compound; symmetry; case; method; remark; formation energy [eV]
Ga3Al3N5As; P3m1; neutral F interstitial, 48 atoms per supercell, pure elements as reference; r2SCAN; -; -3.9
Zr-Ti-Pt compound ZrTi2Pt9; P4/mmm; neutral Pt vacancy (site 3 of 4), 24 atoms per supercell, pure elements as reference; HSE06; doubtful: it includes the strain energy of another functional's geometry; 2.6
CaPbTi2O6 (calcium lead titanium oxide); Amm2; neutral O interstitial, 40 atoms per supercell, pure elements as reference; r2SCAN; doubtful: it includes the strain energy of another functional's geometry; 1.2
In4GaAs4Sb; Imm2; neutral As vacancy (site 2 of 4), 30 atoms per supercell, pure elements as reference; r2SCAN; -; 2.9
Sr5BiAs2 (strontium bismuth arsenide); I4/mcm; neutral Sr vacancy (3-fold site), 32 atoms per supercell, pure elements as reference; HSE06; doubtful: it includes the strain energy of another functional's geometry; 1.7
Co-Pt-Ni compound CoPtNi6; P-6m2; neutral H interstitial, 24 atoms per supercell, pure elements as reference; PBEsol; -; -0.1
Zn-Ga-Al compound ZnGa3Al12; P4/mmm; neutral N interstitial, 32 atoms per supercell, pure elements as reference; HSE06; doubtful: it includes the strain energy of another functional's geometry; -0.3
TiBi2FeO6; R3; neutral Bi vacancy (site 1 of 2), 30-atom cell, from the pure elements; HSE06; doubtful; 0.6